Simulation summary

α-cristobalite SiO2(101) with 4.9 single silanols per nm², band of the bend of OH bonded to Si (mixed with the Si-O stretch of OH bonded to Si; motion of the slab's own bonds; 5 modes per cell) at the reacting site after the step O-HfCl3* + Me2NNH2 → O-HfCl2(NHNMe2)* + HCl (earlier: HfCl4 binds at O-H and loses Cl as HCl), 1.6 nm² cell / PBEsol (remark: not checked against measurements; the product may have lower forms) / absolute IR intensity A per cell (E-field perpendicular to the surface): 220 km/mol